Simulation summary

Within r²SCAN+rVV10, ZrO₂–La₂O₃–SiO₂–TiO₂ glass (55.2 mol% ZrO₂, 14.9 mol% La₂O₃, 16.1 mol% SiO₂, 13.8 mol% TiO₂) (remark: a learned potential made the glass) is found to have a mass density ρm of 5.17 g/cc.
Within r²SCAN+rVV10, P₉Te₄₀Se₅₁ glass (at.%) (remark: a learned potential made the glass) is found to have a mass density ρm of 4.85 g/cc.